Computed values

With ensemble Monte Carlo (on r²SCAN's valleys corrected by HSE06), we obtain for monoclinic BeGeSe3 in Cc (bands: hse06, direction: fastest, kelvin: 300, field: 100, length: 50) (remark: with couplings borrowed from higher states) an electron drift mobility in the field direction from Monte Carlo simulation of 360 cm²/(V s).
With ensemble Monte Carlo (on r²SCAN's valleys corrected by HSE06, with an input set by hand), we obtain for tetragonal InNaP2 in P-421m (bands: hse06, direction: fastest, kelvin: 300, field: 100, length: 50, deformation: 0.5) (remark: with an input chosen by hand) an electron drift mobility in the field direction from Monte Carlo simulation of 230 cm²/(V s).